Computed values

According to r2SCAN-D4/SMD//B3LYP-D4, the oxidation of the Si-C bond of Si(OSiH3)2(OH)-CH3, a molecular model of low-k SiOCH, by H2O2 with added F⁻ ion in aqueous solution (3 extra explicit H2O, preassociated etchant at 1 mol/L, multistep oxidation) (remark: this method missed its lab check) has a G_rel of the reactant complex (RC) at 25 °C, with the infinitely separated reactants set to zero of 11.0 kJ/mol, a ΔG(INT) vs. separated reactants (adduct, 25 °C) of 66.0 kJ/mol, a relative Gibbs free energy of transition state 2 vs. separated reactants, C–O bond forming, Si–C and O–O bonds breaking and H transfer, at 25 °C of 106.9 kJ/mol and a Gibbs free energy change from the separated reactants to the product complex at 25 °C of -327.7 kJ/mol.